Simulation summary

When an O atom (bonded to 2 In, 1 Ga and 1 Zn; 3.17 Å from the defect) at an O vacancy (charge +2; the missing O was bonded to 1 In and 1 Ga; nearest metals In at 2.4 Å, Ga at 2.5 Å, In at 3.0 Å, Ga at 3.3 Å and Zn at 3.3 Å) in amorphous InGaZnO4 of low density (4.75 g/cm³) is calculated with HSE06 on r²SCAN geometries (remark: such values missed their lab check; a learned potential made the glass; includes a lasting rearrangement of the glass), the quadrupole coupling C_Q of ¹⁷O is 3.68 MHz.